## sublimation 1/2 In2(C7H17N2O)2(Me)4(s) → InC9H23N2O(g) (C7H17N2O has SMILES CN(C)CC([O-])CN(C)C), molecular crystal, space group P-1, 1 formula unit per primitive cell, an ordered model of a disordered crystal
PBE0-D4//rev-vdW-DF2 results
remark: the same calculation in rev-vdW-DF2 missed its lab check on differences between like compounds
vibrationless sublimation energy Δ_subE at 0 K: 148.2 kJ mol⁻¹
Δ_subH at 298 K: 143.7 kJ mol⁻¹